DFT results

formula	system	method	result
Hf0.5Zr0.5O2 (Pca2₁) doped with Ti at 6.25% of the cation sublattice	(001)-oriented film at 0% biaxial strain, single Hf15Zr15Ti2O64 special quasirandom structure	r2SCAN+rVV10	mean Bader charge of Ti 2.36 e; mean Bader charge of Hf 2.73 e; mean Bader charge of Zr 2.69 e; mean Bader charge of O -1.34 e
Ti:HfO2 in the non-polar Pbcn phase, 25% Ti on cation sites	zero pressure, one Hf24Ti8O64 SQS	r2SCAN+rVV10	mean Bader charge of Ti 2.37 e; mean Bader charge of Hf 2.73 e; mean Bader charge of O -1.32 e
antipolar orthorhombic Pbca Hf0.5Zr0.5O2 with a titanium cation fraction of 37.5%	zero pressure, one Ti12Hf10Zr10O64 SQS	r2SCAN+rVV10	mean Bader charge of Ti 2.35 e; mean Bader charge of Hf 2.72 e; mean Bader charge of Zr 2.68 e; mean Bader charge of O -1.29 e
antipolar orthorhombic Pbca ZrO2 with a titanium cation fraction of 6.25%	0% biaxial strain relative to the polar phase's (111) plane, lowest-energy orientation for this phase, one Zr30Ti2O64 SQS cell	r2SCAN+rVV10	mean Bader charge of Ti 2.36 e; mean Bader charge of Zr 2.69 e; mean Bader charge of O -1.33 e